Simulation summary

r2SCAN ΔSCF on r2SCAN+rVV10 geometries run on OH-terminated α-cristobalite SiO2(101) bearing 4.9 single Si–OH groups per square nanometer, Si atom (in C3H10NOSi; bonded to O, N and C, and to O of the surface) of the adsorbed product of the step O-SiMe2(NMe2)* + H2O → O-SiMe(NMe2)(OH)* + CH4 (earlier: SiMe2(NMe2)2 binds at O-H and loses NMe2 as HNMe2), θ = 0.61 nm⁻² (remark: not checked against measurements; the product may have lower forms) finished: Si 2p3/2 core-level shift relative to Si bonded to 2 N and 2 C in gas-phase SiMe2(NMe2)2 = 1.54 eV, initial-state part of the Si 2p3/2 shift (relative to Si bonded to 2 N and 2 C in gaseous SiMe2(NMe2)2) = 1.78 eV, final-state (screening) part of the Si 2p3/2 shift (relative to Si bonded to 2 N and 2 C in gaseous SiMe2(NMe2)2) = -0.24 eV